At the r2SCAN level, electron self-trapping in PdSeO$_4$ (space group C2/c) shows a polaron self-trapping energy of 0.44 eV, an energy level below the conduction band minimum of 1.11 eV, a lattice deformation energy of 0.67 eV and a hopping barrier of 0.21 eV.
At the HSE06 level, weberite-type Ag$_2$MgFeF$_7$ (013) (terminated by 2 F, with 2 F and AgMg$_2$Fe beneath, from the bulk band edges) shows an ionization potential of 7.77 eV.
According to r²SCAN with HSE06 band edges, O on F's site in CsBF4 (space group Pnma) (site 4c at 0.12 0.25 0.56) has a 0–0 transition energy for hole capture starting from charge state -1 of 5.26 eV, a d$_{FC}$ (hole capture, initial charge state -1) of 1.74 eV, an average phonon energy ⟨ħω⟩ for hole trapping at a defect of charge -1 of 104 meV, a classical activation energy for non-radiative capture of a hole by the defect with charge -1 of 1.78 eV, a PL band maximum ħω_max for radiative capture of a VBM hole in charge state -1 of 3.52 eV and an emission bandwidth at 300 K for hole capture by a center of charge -1 of 1.02 eV.
According to r2SCAN, SiP$_2$O$_7$ (0001) (space group P6$_3$/m) (terminated by a half-occupied layer of Si, with 3 O beneath) has an E$_{SS}$ − E$_V$ (filled surface states) of 0.40 eV, a depth of empty surface states below the conduction band minimum of 1.21 eV and an azimuthally averaged tensile surface stress of -0.2 N/m.
According to r²SCAN with HSE06 band edges, Tm on Ba's site in Ba3As2P4O16 (space group C2/c) (site 4e at 0 0.03 0.25) has a N$_{unpaired}$ (excluding 4f, q = +1) of 0.00, a N$_{unpaired}$ (excluding 4f, q = -1) of 0.00, a N$_{unpaired}$ (excluding 4f, q = -2) of 1 and a N$_{unpaired}$ (excluding 4f, q = -3) of 0.00.
At the r²SCAN+rVV10 level, SrZn (space group R-3m) shows an exfoliation energy (E$_{exf}$) of 36.4 meV Å⁻², an E$_{exfol}$/atom of 158 meV per atom, a monolayer DOS at E$_F$ of 0.55 per eV per atom, a monolayer work function of 2.68 eV and a monolayer thickness t (top to bottom atomic plane) of 3.96 Å.
At the r²SCAN+rVV10 with HSE06 band edges level, an arsenic atom occupying a selenium lattice site in KAuSe (space group Cmcm) (growth conditions giving the lowest defect formation energy) shows a defect formation energy at mid-gap of 1.08 eV.
At the r2SCAN level, Ge and Zn on each other's sites in orthorhombic ZnGeN2 (space group Pna21) (charge: 0) shows a total energy change on exchanging the positions of two nearby atoms of 1.96 eV.